Calculated properties

With PBEsol, we obtain for AuRbCs3Br3 in Amm2, No. 38 a volume of 45 Å³ per atom. Calculations on AlSc2N3 in I4/mmm, No. 139 (under uniaxial strain of +2.25% in the [001] direction) with GAM yield a volume of 11 Å³ per atom.